First-principles data

| formula | space group | system | theory | remark | result |
|---|---|---|---|---|---|
| In1 La3 Ru1(10-10) surface | No. 194 | t_film = 6.5 Å | r2SCAN | - | work function Φ 3.1 eV |
| ordered Cs0.5Rb0.5Se3 | No. 1 | - | PBEsol | doubtful: it relaxed to a cell whose proportions differ from the given one's by over 8% | cell volume per atom 32 Å3/atom |
| NaLiBa2H6 | P4/mmm | Mg substituting for Na, 1 in 4 | LDA | doubtful: it includes the strain energy of another functional's geometry | substitution energy -0.1 eV |
| Ag1 Al1 Zr1 | No. 189 | - | PBEsol | - | c33 172.6 GPa; c44 76.78 GPa; Poisson's ratio (Hill) 0.303; polycrystalline longitudinal sound velocity 5.393 km/s; transverse sound velocity v_t of the polycrystalline aggregate 2.866 km/s; Debye temperature Θ_D from the average sound velocity 361.7 K |
| Al4 Ge2 La2 Ni1(101) surface | No. 139 | t_film = 12.4 Å | PBEsol | - | surface formation energy 1.2 J m-2 |
| La8Sb5Te | I-4 | neutral Sb vacancy (site 1 of 2), 28-atom cell | r2SCAN | - | mean radial shift ⟨Δr⟩ of the defect's first neighbours (negative if inward) 0.023 Å; largest displacement of a host atom 0.076 Å |
| Sb1 Sc1 Se3 | No. 160 | sheet, 1-layer | PET-OMAD-S+D3(BJ) (machine-learned potential) | - | ΔE_f -0.8 eV/atom |
| C1 Ge6 Si3 | No. 8 | - | r2SCAN | - | lattice parameter a 6.628 Å; lattice parameter b 3.826 Å; c 15.78 Å |
| Co2 Cu1 Pt1 Ru4 | No. 99 | - | PBEsol | - | density of states N(E) averaged over approximately E_F ± 0.4 eV 1.251 states/eV per atom; spin polarisation near the Fermi level -2.90 %; maximum spin magnetic moment on a single atom 0.969 Bohr magnetons |
| Ga1 Rh4 Sc2 Zn1 | No. 123 | neutral Rh_Ga defect, 32 atoms per supercell, pure elements as reference | HSE06 | doubtful: it includes the strain energy of another functional's geometry | formation enthalpy 3.5 eV |
| CoNi2Ga6 | P-3m1 | - | HSE06 | - | density of states N(E) averaged over approximately E_F ± 0.4 eV 0.370 states/eV per atom |
| BaFeN3 | C2/m | - | r2SCAN | - | net magnetization 0.2 μ_B/atom |
| Ba2 Cd2 Cu2 S5 | No. 12 | - | PBEsol | - | harmonic average of the effective mass of holes over crystal directions 0.617 m_0; VRH shear modulus G 23.92 GPa; modulus of elasticity (Hill average) 61.49 GPa; Poisson's ratio (Hill) 0.285; polycrystalline longitudinal sound velocity 3.850 km/s |
| Heusler TiCo2Al | No. 225 | substitutional vanadium impurity at the cobalt site, on 1 of 16 sublattice sites | r2SCAN | doubtful | lattice parameter a 5.830 Å; avg. dopant–NN distance (8 neighbors) 2.579 Å; per-atom volume change ΔV/V_0 1.589 % |
| Fe5 Si1(010) surface | No. 65 | t_film = 5.9 Å | r2SCAN | - | calculated E_g 0.0 eV |
| Cd8 S4 Se1 Te3 | No. 1 | neutral Vac_S defect (site 1 of 4), 32 atoms per supercell, pure elements as reference | HSE06 | doubtful: it includes the strain energy of another functional's geometry | formation enthalpy 2.8 eV |
| Ge2 S5 Se5 Sn3 | No. 8 | sheet, N = 2 layers | rVV10 | doubtful | EA 5.7 eV |
| ScBiSb2Se6 | Cm | sheet, 2 layers | SG4 | doubtful | ionisation energy 4.7 eV |
| ZrSnS4 | Pmn21 | sheet, 2 layers | LDA | - | ionisation energy 6.7 eV |
| Eu1 F7 Sn1 | No. 4 | - | r2SCAN | - | ΔE_f -3.3 eV/atom |
| Ag3 O3 P1 | No. 161 | - | WC | - | ΔE_f -0.8 eV/atom |
| MgHN | Ama2 | - | HSE06 | - | lattice parameter a 5.530 Å; lattice parameter b 4.566 Å; c 4.529 Å; mass density 2.284 g/cm^3; mean NN distance 1.394 Å; minimum distance between any two atoms 1.031 Å |
| Pd1 Ti1 Zr1(110) surface | No. 123 | t_film = 9.0 Å | PBEsol | - | surface formation energy 2.0 J m-2 |
| AlB2-type ScB2 | P6/mmm | Pb substituting for Sc, 4.17% Pb | r2SCAN | - | lattice parameter a 3.140 Å; c 3.567 Å; avg. dopant–NN distance (12 neighbors) 2.670 Å; per-atom volume change ΔV/V_0 0.994 % |
| BaLa2MnS5 | I4/mcm | Eu substituting for La, 1 in 8 | PBEsol | not the ground state | lattice parameter a 7.871 Å; c 13.48 Å; avg. dopant–NN distance (8 neighbors) 2.980 Å; per-atom volume change ΔV/V_0 -0.567 % |
| ordered Mg0.2Cd0.8Se | No. 82 | - | BEEF-vdW | - | electron band mass 0.10 m_0 |
| ordered Sr2Al1.5Ga1.5 | No. 38 | - | HSE06 | - | ΔE_f -0.4 eV/atom |
| Ta3W3Mo | R3m | (11-20) surface, 4.5 Å film | PBEsol | - | density of states N(E) averaged over approximately E_F ± 0.2 eV 1.097 states/eV per atom |
| Ag1 Ca5 | No. 12 | neutral Vac_Ag defect, 36 atoms per supercell | optB88-vdW | - | density of states N(E) averaged over approximately E_F ± 0.4 eV 1.089 states/eV per atom |
| In2 Rh2 Zn1(100) surface | No. 127 | t_film = 6.5 Å | vdW-DF2 | doubtful: it includes the strain energy of another functional's geometry | surface formation energy 1.1 J m-2 |
| Pd7 Pt2 | No. 189 | - | EAM (force field) | - | cell volume per atom 15 Å3/atom |
| H1 Lu1 Te1 | No. 187 | - | HISS | - | calculated E_g 2.4 eV |